Calculated properties

Calculations on Cd substituting for Cu in Ti4Cu2O in Fd-3m (1 in 8) with SevenNet-l3i5 (machine-learned potential) yield an energy of substitution of 1.12 eV.